DFT-r2SCAN gives InGa₇Sn₂ [Cmmm] a states at the Fermi level per eV per atom of its element (In 5s) of 0.10, a states at the Fermi level per eV per atom of its element (In 5p) of 0.23, a states at the Fermi level per eV per atom of its element (Ga 4s) of 0.079, a states at the Fermi level per eV per atom of its element (Ga 4p) of 0.24, a states at the Fermi level per eV per atom of its element (Sn 5s) of 0.073 and a states at the Fermi level per eV per atom of its element (Sn 5p) of 0.37.